{"formula": "PdSi", "sg": "Pnma, No. 62", "case": "Si_Pd-V_Pd pair", "xc": "GGA-PBEsol", "remark": "the same calculation in r2SCAN missed its lab check on diffusion in compounds; a lower path may exist", "migration barrier along the a axis [eV]": 2.27, "Ea for diffusion ∥ a, including the formation energy, stoichiometric material at 300 °C [eV]": 4.66, "activation energy for migration along [010] [eV]": 1.43, "activation energy for diffusion along b (formation + migration), stoichiometric crystal at 300 °C [eV]": 3.82, "migration energy Em (∥ c) [eV]": 2.27, "defect formation energy plus migration barrier along the c axis, stoichiometric crystal at 300 °C [eV]": 4.66}
{"formula": "NZr", "sg": "Fm-3m, No. 225", "case": "vacancy-mediated manganese diffusion, on N's site, paired with a vacancy of N", "xc": "PBEsol on r2SCAN geometries", "remark": "not checked against measurements; activation energies built on it missed their lab check", "Em (3D) [eV]": 2.42, "highest saddle-point energy for solute jumps, relative to the most stable solute–vacancy pair [eV]": 1.24}
{"formula": "fcc Ir", "case": "germanium–vacancy pair moving on the iridium sublattice, path: the lowest for long-range travel", "xc": "GGA-PBEsol", "diffusion energy barrier [eV]": 2.30}
{"formula": "HfN", "sg": "Fm-3m, No. 225", "case": "vacancy-mediated molybdenum diffusion, on Hf's site, paired with a vacancy of Hf", "xc": "HSE06 on r2SCAN geometries", "remark": "not checked against measurements; a hybrid on so coarse a k-mesh is unreliable in a metal; activation energies built on it missed their lab check", "Em (3D) [eV]": 4.16, "highest saddle-point energy for solute jumps, relative to the most stable solute–vacancy pair [eV]": 4.16}
{"formula": "CW", "sg": "P-6m2, No. 187", "case": "vacancy-mediated magnesium diffusion, on W's site, paired with a vacancy of W", "xc": "PBEsol on r2SCAN geometries", "remark": "not checked against measurements; activation energies built on it missed their lab check", "migration barrier within the (001) plane [eV]": 3.45, "upper bound on the 3D migration barrier [eV]": 4.09, "highest saddle-point energy for solute jumps, relative to the most stable solute–vacancy pair [eV]": 1.20}
{"formula": "C54 Si2Ti", "case": "gold–vacancy pair moving on the titanium sublattice, path: the lowest for long-range travel along one line", "xc": "GGA-PBEsol", "remark": "not checked against measurements", "diffusion energy barrier [eV]": 4.41}
{"formula": "Cu", "sg": "Fm-3m", "case": "Au migration by the vacancy mechanism, path: the lowest for long-range travel, on Cu's site, paired with a vacancy of Cu", "xc": "RPBE", "diffusion energy barrier [eV]": 0.70}
{"formula": "alpha-Al2O3", "sg": "R-3c", "case": "Li migration by the interstitial mechanism, path: the lowest for long-range travel within one plane, charge +1", "xc": "GGA-PBEsol", "remark": "not checked against measurements", "diffusion energy barrier [eV]": 2.46}